{"formula": "wurtzite ZnO alloyed with Mg at 16.7% of the cation sites", "case": "(0001) epitaxial film, biaxial strain of +3%, alloy modelled by one Zn40Mg8O48 SQS, spatially uniform P reversal passing through hexagonal BN-like layers", "xc": "r2SCAN meta-GGA", "remark": "not checked against measurements", "ferroelectric switching energy barrier [meV per formula unit]": 89.5, "energy offset of the reversed-polarization state from the starting state, without dopant migration [meV per formula unit]": -0.1}
{"formula": "RuSi", "sg": "Pm-3m", "case": "S trapped at a vacancy of Si, S next to 8 Ru and 5 Si", "xc": "r2SCAN+rVV10 on rescaled r2SCAN geometries", "remark": "not checked against measurements; the small cell strains the interstitial, raising its energy", "binding energy of interstitial sulfur to the vacancy excluding ZPE (positive for attraction) [eV]": 4.54, "energy released when the vacancy captures an interstitial S atom (positive if exothermic, with r²SCAN zero-point correction) [eV]": 4.57}
{"formula": "COH* dissociation to OH* and C* over Si-terminated tetragonal MoSi2 (112)", "xc": "harmonic transition-state theory on r2SCAN+rVV10//rev-vdW-DF2", "remark": "the same calculation in rev-vdW-DF2 missed its lab check on barriers; the surface itself rearranges", "log10(k_rev/s⁻¹) at 300 °C, per site at unit coverages": -7.1}
{"formula": "gaseous GaMe2(OSiH3)", "xc": "PBE0-D3(BJ)", "permanent electric dipole moment [D]": 2.42, "highest occupied molecular orbital eigenvalue, ε_HOMO [eV]": -7.76, "theoretical H-L gap [eV]": 7.17, "zero-point correction [kJ/mol]": 264.2, "entropy at 298 K and standard pressure [J/(mol K)]": 418, "harmonic vibrational frequency of the most intense IR band [cm^-1]": 1021}
{"formula": "N on O's site in amorphous In-Ga-Zn oxide (In:Ga:Zn = 1:4:1)", "case": "mean over 3 sites with 1 In + 2 Ga around the replaced O", "xc": "HSE06 hybrid DFT", "remark": "a learned potential made the glass; not checked against measurements, and a related check on crystals missed", "(+/-) transition level above the valence band [eV]": 1.86}
{"formula": "gas-phase oxidative-addition pathway from Rh(CH2CHCH2)(CO)2 + SiH2Cl2 to RhH(CH2CHCH2)(SiHCl2)(CO)2", "xc": "transition-state theory with Eckart tunneling on ωB97M-V//ωB97X-D3(BJ)", "remark": "this method missed its lab check on rates; part of the path wasn't followed, so the barrier may be higher; a lower saddle may exist; overstated, as the saddle lies below the reactants; may be far slower at low pressure", "log10(k_∞/cm³ molecule⁻¹ s⁻¹) at 100 °C": -16.1, "log10(k_∞/cm³ molecule⁻¹ s⁻¹) at 200 °C": -16.0, "log10(k_∞/cm³ molecule⁻¹ s⁻¹) at 300 °C": -15.9, "log10(k_∞/cm³ molecule⁻¹ s⁻¹) at 400 °C": -15.8}
{"formula": "Ru at the Σ = 9 (221)[1-10] symmetric tilt grain boundary in fcc Cu", "case": "Cu-site substitution, solute areal density 5.21 nm⁻²", "xc": "LAK + Landauer transport", "remark": "the same calculation in r2SCAN missed its lab check on pure metals' clean boundaries; the solute hardly binds there; the solute's site lies off the boundary plane; may not be converged", "solute-induced increase in specific grain boundary resistance [fΩ m²]": 0.37, "resistance-area product [fΩ m²]": 0.625, "mean electron reflection probability [%]": 41.6, "areal Landauer conductance [×10¹⁵ S/m²]": 0.6658}
{"formula": "diamond (carbon)", "case": "B_C–N_C complex, most stable configuration of each charge state", "xc": "DD-r2SCAN", "min eig(P_ij), elastic dipole tensor, q = -1, E_F − E_VBM = 0 (positive for expansion) [eV]": 1.5, "intermediate principal value of the elastic dipole tensor (positive = expansive) for charge state -1, Fermi level at the VBM [eV]": 1.6, "P_max(q = -1, E_F = E_VBM), largest eigenvalue of the elastic dipole tensor (positive = expansion) [eV]": 24.8}